{"formula": "rhombohedral In4Ga3N7", "sg": "R3m", "case": "neutral In antisite on the Ga site (In_{Ga}) (site 1 of 3), 42 atoms per supercell", "xc": "DFT (r2SCAN)", "average outward displacement of the defect's nearest neighbors [Å]": 0.159, "largest host-atom relaxation distance [Å]": 0.161}
{"formula": "orthorhombic Cd3Zn2S4Te", "sg": "Imm2", "case": "neutral Zn vacancy (V_{Zn}) (next to 2 S and 2 Te), 30 atoms per supercell", "xc": "DFT (r2SCAN)", "average outward displacement of the defect's nearest neighbors [Å]": -0.244, "largest host-atom relaxation distance [Å]": 0.688}
{"formula": "tetragonal HfPd2In", "sg": "P4/mmm", "case": "neutral Hf antisite on the Pd site (Hf_{Pd}), 32 atoms per supercell", "xc": "DFT (r2SCAN)", "average outward displacement of the defect's nearest neighbors [Å]": 0.079, "largest host-atom relaxation distance [Å]": 0.208}
{"formula": "cubic Ti6PdIn", "sg": "Pm-3", "case": "neutral Ti antisite on the Pd site (Ti_{Pd}), 32 atoms per supercell", "xc": "DFT (r2SCAN)", "average outward displacement of the defect's nearest neighbors [Å]": 0.005, "largest host-atom relaxation distance [Å]": 0.062}